| Formula | Symmetry | Case | Theory | Result |
|---|---|---|---|---|
| monoclinic HfO2 | - | interstitial Cu atom neighboring Mg incorporated on the Hf sublattice (Cu_i–Mg_Hf), charge 0, spin 1/2, about C1 symmetry, nucleus: Hf with 7 O at 2.07 to 2.22 Å and 1 Cu at 2.65 Å, 2.65 Å from the atom with the most spin | DD-PBE0 on HSE06 geometries | spin density integrated over the atom's Voronoi cell -0.005 electrons |
| 4H-SiC | P63mc | Pt on Si's site, 4H polytype, charge +1, spin 1/2, on the hexagonal site of Si, about Cs symmetry, nucleus: Si with 4 C at 1.87 to 1.90 Å, 3.14 Å from the atom with the most spin | HSE06 | spin density integrated over the atom's Voronoi cell 0.016 electrons; net s-electron spin within the atom's projector augmented-wave sphere 0.002 electrons; PAW-sphere p spin population of the atom 0.003 electrons; d-orbital spin population in the atom's PAW sphere 0.003 electrons |